Computed values

DD-RSH-CAM run on Mg3CdTe4 (space group P-43m), interstitial Al, an ordered alloy (remark: a lower state may be missing; a further charge may be stable; this method missed its lab check) finished: highest stable charge = 3 e, lowest stable charge = -1 e
DD-RSH-CAM run on rutile GeO2 (space group P4_2/mnm), interstitial argon atom (remark: the carriers may be the host's own; a lower state may be missing; the guest may have taken a host atom's site; this method missed its lab check) finished: highest stable charge = 2 e